When Mg at the Mo(110)/α-Al₂O₃(0001) coincidence interface with Al-terminated α-Al₂O₃ (lowest-energy site, one solute atom per 0.77 nm², 11:4 surface unit cell match, twist angle 7.1°, Al₂O₃ strain 2.4% and -3.9%) is calculated with r²SCAN (remark: an idealized interface, with no sites tried inside the Al2O3), the nearest O neighbour distance from the Mg solute is 1.92 Å, the net Bader charge of the Mg solute is 1.67 e and the Voronoi polyhedral volume of the Mg solute atom is 13.9 Å3. When Mg at the Cu/SiO₂ coincidence phase boundary, (111) plane of Cu against the O-terminated (0001) plane of α-quartz SiO₂ (lowest-energy site, one solute atom per 0.66 nm², 4:1 surface unit cell match, twist angle 0°, SiO₂ strain 2.8% and 2.8%) is calculated with r²SCAN (remark: an idealized interface, with no sites tried inside the SiO2), the nearest O neighbour distance from the Mg solute is 1.88 Å, the net Bader charge of the Mg solute is 1.74 e and the Voronoi polyhedral volume of the Mg solute atom is 12.4 Å3.